[r²SCAN+rVV10] a free-standing (111) film of 8 cation layers cut from polar orthorhombic (Pca21) Hf0.5Zr0.5O2, polar axis c, Hf and Zr in alternate planes, with 4 H2O taken up on each face and 1 × (H⁺ taken off on the positive face and H⁺ added on the negative face) per 45 Å² cell (remark: not checked against measurements; some molecules are loosely bound and turn easily; sensitive to the arrangement of H): vacuum level difference between the polar faces (positive minus negative) = 1.26 eV, ΔIP vs. bare film (bulk VBM reference, mean of both surfaces) = -1.57 eV
[HSE06 on r²SCAN+rVV10 geometries] slab model of the orthorhombic Pca21 HfO2 (101) surface (free-standing, 8 cation layers), polar c axis, 36 Å² surface cell with 1 H2O adsorbed per face and 1 H⁺ moved from the P+ face to the P− face (remark: not checked against measurements; sensitive to the arrangement of H): vacuum level difference between the polar faces (positive minus negative) = -0.23 eV, ΔIP vs. bare film (bulk VBM reference, mean of both surfaces) = -0.28 eV